{"compound": "Au4 Hf3 Sn4", "space_group": "Cm", "system": "(100) facet", "method": "r²SCAN", "remark": "may be polar", "specific surface energy [J/m2]": 1.28}